First-principles data

GeC (germanium carbide) (P3m1, #156) | PBEsol | volume: 12.0 Å³/atom
RbCuCrTe₂ (I4̄m2, #119) | r²SCAN | formation energy from the elements: -0.59 eV/atom